Simulation summary

Ag1 As1 Sr1 (P6_3/mmc) | r2SCAN (remark: doubtful: the gap is so narrow that the bands may be crossed or inverted) | computed bandgap energy 0.1 eV
spinel MgRh2O4 (Fd-3m) | r2SCAN | computed bandgap energy 1.5 eV
ordered In0.5Al0.5As0.5Sb0.5 (Pmm2) | GW (G0W0 from PBE) | computed bandgap energy 0.8 eV
ordered Al0.75Sc0.25N (P-43m) | r2SCAN | computed bandgap energy 3.8 eV
Mg3CdO4 (Pm-3m) | PBE+D3(BJ) | computed bandgap energy 1.1 eV
CaCl2-type calcium bromide, +2.4% biaxial strain in (100), no Poisson relaxation | B3LYP | computed bandgap energy 6.2 eV
Cu1 Ni1 Ru1 (P3m1), fixed CoNiCu cell | PBEsol | computed bandgap energy 0.0 eV
SnGeSSe (Pm) | GW (G0W0 from PBEsol) | computed bandgap energy 0.8 eV
ordered Sn0.4Ge0.3Si0.3 (Imm2), [001] axis strained by +1.5%, remaining dimensions unchanged | r2SCAN | computed bandgap energy 0.0 eV
C1 Nb1 Ti1 (P3m1), under biaxial strain of -1% in the (0001) plane | PBE | computed bandgap energy 0.0 eV
silver thiogallate (I-42d), fixed AgGaSe2 cell | HSE06@PBE | computed bandgap energy 1.8 eV; vs experiment: unstrained AgGaS2 (I-42d): band gap 2.7 eV (300 K, thermal gap)
scandium aluminate (R3m) | GW (G0W0 from PBE) | computed bandgap energy 4.8 eV